With PBEsol ΔSCF on HSE06 geometries, we obtain for an Al atom (bonded to 4 O at 1.75 to 1.79 Å; 3.2 Å from the defect's centre; 1.7 Å into the amorphous Al2O3 from the interface) at a Si dangling bond (backed by two Si and one O) with P in place of the Si (charge -1; spin moment 1 μB; 0.8 Å into the Si from the interface) in a stack of Al₂O₃ on (001)-oriented Si (remark: atoms' shifts narrowly missed their lab check; one small model of the interface; includes a wider rearrangement of the stack; the frozen core made Al's shifts 12% off in test molecules) an Al 2p chemical shift due to initial-state effects, relative to the same atom in the defect-free system of -0.25 eV and a final-state (screening) contribution to the Al 2p binding energy shift relative to the same atom in the defect-free structure of -0.23 eV.

With PBEsol ΔSCF on HSE06 geometries, we obtain for an Al atom (bonded to 3 O at 1.86 to 1.90 Å and 1 Zr at 3.03 Å; 1.7 Å from the defect's centre; 1.7 Å into the amorphous Al2O3 from the interface) at an O vacancy (charge -1; spin moment 1 μB; 0.1 Å into the amorphous Al2O3 from the interface) in a stack of a-ZrO₂ on a-Al₂O₃ (remark: atoms' shifts narrowly missed their lab check; one small model of the interface; the frozen core made Al's shifts 12% off in test molecules) an initial-state contribution to the Al 2p core-level shift relative to the mean line position inside defect-free amorphous Al₂O₃ of -0.36 eV and a final-state shift ΔE_FS(Al 2p) vs. the mean line inside a-Al₂O₃ without the defect of -0.97 eV.